Calculated properties

orthorhombic Zn₂In₃ScN₂ (Amm2) by GGA-PBEsol (remark: doubtful: the cell and its end members may not have kept one structure) → energy of mixing from Sc2ZnN and In2ZnN in the Cmcm structure -60.37 meV/atom